Simulation summary

Task: estimate the r2SCAN+rVV10 result for Mn3ZrS5 (C2/m).
Answer: D_calc 4.32 g/cc, energy relative to competing phases 13 meV atom⁻¹ and atomization energy per atom 4.85 eV atom⁻¹